DFT results

| crystal | symmetry | method | energy of formation [eV per atom] |
|---|---|---|---|
| AuLa2PdZn4 | Amm2, no. 38 | r2SCAN meta-GGA | -0.59 |